Simulation summary

- SnSi4C5 in R3m: PET-OMat-S (machine-learned potential) (remark: without LO-TO splitting) highest optical phonon frequency at Γ 909 cm-1